bare amorphous HfO2 substrate, reaction Ru(tmm)(CO)3 → Ru(tmm)(CO)2* + CO (Ru(tmm)(CO)3 = tricarbonyl(trimethylenemethane)ruthenium) at a full inhibitor layer of butanethiol (bound by BuSH → C4H9S* + H*; 0.8 per nm²), surface cell area 1.19 nm², p = 10 Pa | transition-state theory on HSE06-D3(BJ)//r2SCAN+rVV10 (remark: not checked against measurements; from a constrained structure, not a true saddle; one patch of a glass that a learned potential made; with estimated vibrations) | log10(net TOF / s⁻¹) at 150 °C, without competing reactions -14.2 | log10(net TOF / s⁻¹) at 250 °C, without competing reactions -10.6 | log10(net TOF / s⁻¹) at 350 °C, without competing reactions -9.0
TiN(100) (clean surface), reaction [C9H15N2]* + Ru(tmm)(CO)3 → [C9H15N2]Ru(tmm)(CO)2* + CO (Ru(tmm)(CO)3 = tricarbonyl(trimethylenemethane)ruthenium) at a full inhibitor layer of 1,3-diisopropylimidazol-2-ylidene (bound by IiPr → C9H15N2* + ½ H2; 1.7 per nm²), less one molecule per cell,, surface cell area 1.78 nm², p = 10 Pa | transition-state theory on optB88-vdW//r2SCAN+rVV10 (remark: not checked against measurements; a lower path may exist; an upper limit; from a constrained structure, not a true saddle; other bonds change too; the final products' energy is unknown; the true top may be higher; with estimated vibrations) | log10(net TOF / s⁻¹) at 150 °C, without competing reactions -23.8 | log10(net TOF / s⁻¹) at 250 °C, without competing reactions -19.2 | log10(net TOF / s⁻¹) at 350 °C, without competing reactions -16.5
OH-terminated amorphous Al2O3 (7.2 OH nm⁻²), reaction O-H* + MoCl5 → O-MoCl4* + HCl at a full inhibitor layer of benzoic acid (bound by PhCOOH + OH* → C7H5O2* + H2O; 4.5 per nm²), cell footprint 1.11 nm² | r2SCAN+rVV10 (remark: not checked against measurements; from a constrained structure, not a true saddle; one patch of a glass that a learned potential made; the slab has a lower form) | energy of the transition state with respect to the separated reactants 4.06 eV | activation barrier from the adsorbed state 4.60 eV | ETS(inhibited) − ETS(uninhibited), each at its best site 5.38 eV
bare (0001) face of ruthenium, H2O adsorbed on a full inhibitor layer of methanethiol (bound by MeSH → CH3S* + ½ H2; 6.3 per nm²), cell footprint 1.57 nm² | rev-vdW-DF2//r2SCAN+rVV10 (remark: r2SCAN+rVV10 missed its lab check on layers' densities and losses) | adsorption energy of the intact molecule, negative when bound -0.46 eV
OH-terminated α-cristobalite SiO2(101) (single silanols, 4.9 OH/nm²), reaction O-H* + HfCp(NMe2)3 → O-Hf(C5H5)(NMe2)2* + HNMe2 (HfCp(NMe2)3 = (cyclopentadienyl)tris(dimethylamido)hafnium), cell footprint 1.63 nm² | r2SCAN+rVV10 | length of the new Hf-O bond in the product 1.96 angstrom
bare (111) face of copper, reaction Si(NCO)4 → Si(NCO)3* + NCO* at a full inhibitor layer of aniline (bound by aniline → C6H6N* + ½ H2; 5.4 per nm²), less one molecule per cell,, surface cell area 1.48 nm², p = 10 Pa | transition-state theory on r2SCAN+rVV10 (remark: not checked against measurements; a higher saddle may lie on the way; a surface atom is drawn up, over an unknown barrier; an unconfirmed saddle; the product can fall back, so it assumes a further step that takes 1 s; with estimated vibrations) | log10(net TOF / s⁻¹) at 150 °C, without competing reactions -34.4 | log10(net TOF / s⁻¹) at 250 °C, without competing reactions -30.6 | log10(net TOF / s⁻¹) at 350 °C, without competing reactions -27.9
OH-terminated disordered RuO2 layer on Ru(0001) at 3.8 OH/nm², modelling native ruthenium oxide, reaction Ru(chd)(CO)3 → RuC9H8O3* (in which its C bonds to the surface's O; Ru(chd)(CO)3 = tricarbonyl(1,3-cyclohexadiene)ruthenium), surface cell area 1.57 nm², p = 10 Pa | transition-state theory on rev-vdW-DF2//r2SCAN+rVV10 (remark: this method missed its lab check on sticking probabilities; a lower, reacted state exists; its electronic state is in doubt; one patch of a glass that a learned potential made; the product can fall back, so it assumes a further step that takes 1 s) | log10(net TOF / s⁻¹) at 150 °C, without competing reactions -3.1 | log10(net TOF / s⁻¹) at 250 °C, without competing reactions -5.6 | log10(net TOF / s⁻¹) at 350 °C, without competing reactions -7.2 | log10(net TOF / s⁻¹) at 450 °C, without competing reactions -8.4
rutile SnO2(110) bearing 4.7 on-top (terminal) OH and 4.7 bridging OH per square nanometre, reaction O-H* + MoCl5 → O-MoCl4* + HCl, cell footprint 1.29 nm² | optB88-vdW//r2SCAN+rVV10 (remark: r2SCAN+rVV10 missed its lab check on barriers; includes a surface proton's move; other bonds change too; sensitive to the slab's thickness; the saddle may be that of another motion) | activation barrier from the adsorbed state 0.76 eV
bare (110) face of tungsten, reaction [C3H2N2]H* + Hf(NMe2)4 → [C3H2N2]Hf(NMe2)3* + HNMe2 (Hf(NMe2)4 = tetrakis(dimethylamido)hafnium) at a full inhibitor layer of imidazole (bound by imidazole → C3H3N2* + ½ H2; 6.1 per nm²), less one molecule per cell,, surface cell area 1.48 nm², p = 10 Pa | transition-state theory on rev-vdW-DF2//r2SCAN+rVV10 (remark: not checked against measurements; with estimated vibrations) | log10(net TOF / s⁻¹) at 150 °C, without competing reactions -11.0 | log10(net TOF / s⁻¹) at 250 °C, without competing reactions -10.2 | log10(net TOF / s⁻¹) at 350 °C, without competing reactions -9.6
bare Mo(110), reaction MoCl5 → MoCl4* + Cl* at a full inhibitor layer of FC6H4NH2 (bound by FC6H4NH2 → C6H5NF* + ½ H2; 2.6 per nm²), 1.54 nm² cell | optB88-vdW//r2SCAN+rVV10 (remark: not checked against measurements; other bonds change too; the inhibitors move aside, over an unknown barrier) | reaction energy to the adsorbed products, relative to the separated reactants -2.62 eV
clean c-TaN(100), distorted, tricarbonyl(2,3-dimethylbutadiene)ruthenium adsorbed, cell footprint 1.54 nm² | optB88-vdW//r2SCAN+rVV10 (remark: not checked against measurements; a structure isn't fully relaxed; includes a rearrangement of the surface; its electronic state is in doubt; the adsorbed molecule has a nearly broken bond; the ideal slab's distortion is peculiar to this cell) | adsorption energy of the intact molecule, negative when bound -3.02 eV
(2×1)-reconstructed Si0.5Ge0.5(100) with each dimer atom capped by one H, reaction PH2(tBu) → PH2* + tBu* (opening one of the surface's Si-Ge bonds; PH2(tBu) = (tert-butyl)phosphine), surface cell area 1.22 nm², p = 10 Pa | transition-state theory on HSE06-D3(BJ)//r2SCAN+rVV10 (remark: r2SCAN+rVV10 missed its lab check on sticking probabilities; a lower path may exist; one random arrangement of the alloy; with estimated vibrations) | log10(net TOF / s⁻¹) at 150 °C, without competing reactions -20.1 | log10(net TOF / s⁻¹) at 250 °C, without competing reactions -16.3 | log10(net TOF / s⁻¹) at 350 °C, without competing reactions -13.7 | log10(net TOF / s⁻¹) at 450 °C, without competing reactions -11.8
a-Ta2O5:OH (4.7 per nm²) with O-Ru(dmpd)* from the O-H* + Ru(dmpd)2 → O-Ru(dmpd)* + Hdmpd step, reaction Ru(dmpd)* + H2 → RuH* + Hdmpd, cell footprint 1.27 nm² | rev-vdW-DF2//r2SCAN+rVV10 (remark: not checked against measurements; one patch of a glass that a learned potential made; the precursor's own reaction is doubtful; the reference surface relaxed to a lower form; the slab has a lower form) | reaction energy to the adsorbed products, relative to the separated reactants -0.18 eV | reaction energy from the separated reactants to the separated products 2.89 eV | energy of the separated products relative to the separated reactants, with surface annealing 2.33 eV | reaction energy for desorption of the gaseous product 3.07 eV
hydroxylated wurtzite ZnO(0001), with 5.6 bridging OH per nm², MoO2Cl2 adsorbed on a full inhibitor layer of aniline (bound by aniline + OH* → C6H6N* + H2O; 4.9 per nm²), less one molecule per cell,, 1.44 nm² cell, gas at 10 Pa | transition-state theory on r2SCAN+rVV10 (remark: not checked against measurements; the polar slab has an unscreened field; with estimated vibrations) | log10 of the fractional coverage of physisorbed or chemisorbed intact molecules in equilibrium with the gas at 400 °C, not counting reactions -10.2
θ-TaN(0001), with a full layer of NH in the places of the next N versus methylated amorphous SiO2 (a model of SiOCH), with 2.8 Si-CH3 and 1.4 OH per nm², initial uptake of bis(ethylcyclopentadienyl)ruthenium with no inhibitor, 10 Pa precursor partial pressure | transition-state theory on r2SCAN+rVV10 (no better than guessing on published processes) (remark: this method missed its lab check on sticking probabilities; first steps on ideal surfaces, not a film's selectivity; one patch of a glass that a learned potential made; the limits are for a further step that takes 1 s or no time; the slab may have a lower form; this approach missed its lab check on selectivity; uptake on SiOCH may be too high) | lower limit of log10 of the uptake rate on NH-covered TaN over that on SiOCH (150 °C) -13.5 | upper limit of log10 of the uptake rate on NH-covered TaN over that on SiOCH (150 °C) -9.5
bare (111) face of platinum, reaction [C2H3O2]* + MoO2Cl2 → Cl* + [C2H3O2]MoO2Cl* at a full inhibitor layer of acetic acid (bound by AcOH → C2H3O2* + ½ H2; 7.2 per nm²), surface cell area 1.67 nm², p = 10 Pa | transition-state theory on r2SCAN+rVV10 (remark: not checked against measurements; a product has no bond to the surface, and might desorb; the product can fall back, so it assumes a further step that takes 1 s; with estimated vibrations) | log10(net TOF / s⁻¹) at 250 °C, without competing reactions -10.5 | log10(net TOF / s⁻¹) at 400 °C, without competing reactions -10.7 | log10(net TOF / s⁻¹) at 550 °C, without competing reactions -11.1